First-principles data

## reidite (ZrSiO4)
hybrid DFT (HSE06) results
net spin moment: 0.00 μB/atom

## perovskite NdCuO3 in No. 62
DFT (r2SCAN) results
remark: 4f moments left out
net spin moment: 0.00 μB/atom